Calculated properties

rev-vdW-DF2 gives the C<sub>2</sub>H<sub>6</sub>/Mo(111) adsorption system a longest C-H bond length within the adsorbate of 1.12 Å and a C-C bond length within the adsorbate of 1.52 Å.
rev-vdW-DF2 gives the C<sub>2</sub>H<sub>6</sub>/Rh(111) adsorption system a longest C-H bond length within the adsorbate of 1.11 Å and a C-C bond length within the adsorbate of 1.52 Å.